[PBEsol on rescaled r2SCAN geometries (VASP)] AlSb (space group F4̄3m), Cu interstitial at the (111) ISF, net charge +1, measured from its minimum-energy bulk position on whichever side of the polar fault is lower in energy (remark: not checked against measurements; uncertain by about 0.005 eV from the potential step across the fault): segregation energy at a site with 3 aluminum and 3 antimony neighbours, 0.0 Å from the fault centre = -0.066 eV
[PBEsol on rescaled r2SCAN geometries (VASP)] GaAs (space group F-43m), O on As's site at the antiphase boundary on (110), after sliding sideways from the ideal structure, charge +1, relative to its site in the bulk (remark: not checked against measurements; the reference site may not be converged; the charge may not stay on the guest): segregation energy at a site with 1 arsenic and 3 gallium neighbours, 1.1 Å from the fault centre = -0.155 eV, relative energy of the site adjacent to 4 gallium atoms at a distance of 3.0 Å from the middle of the fault = -0.225 eV
[r2SCAN+rVV10 on rescaled PBEsol geometries] Rh (space group Fm3̄m), Ag impurity on the (111) surface, unreconstructed vicinal (332) surface, close-packed B-type steps (triangular microfacet), terrace width 12.3 Å, one Ag per 8.0 Å of step length, relative to Ag substituting for a surface Rh atom at the terrace center (remark: not checked against measurements; run without spin, though the metal is nearly magnetic): relative energy of the solute on a step-edge Rh lattice site = -0.36 eV, site energy for substitution of a top-layer Rh atom at the foot of the step = 0.76 eV, site energy as a step-attached adatom (extra Rh atom referenced to the bulk) = -0.29 eV, site energy as a terrace adatom (extra Rh atom referenced to the bulk) = 0.28 eV
[r2SCAN+rVV10 on rescaled PBEsol geometries] Ir (space group Fm-3m), solute In on the (111) surface, unreconstructed, with the B step (close-packed, with a triangular microfacet), on the vicinal (332) surface with terraces 12.5 Å wide, one In per 8.1 Å of step, relative to In in place of a top-layer Ir atom in the terrace's middle (remark: not checked against measurements): relative energy of the solute on a step-edge Ir lattice site = -0.62 eV, site energy for substitution of a top-layer Ir atom at the foot of the step = 1.37 eV, site energy as a step-attached adatom (extra Ir atom referenced to the bulk) = -0.34 eV, site energy as a terrace adatom (extra Ir atom referenced to the bulk) = 0.42 eV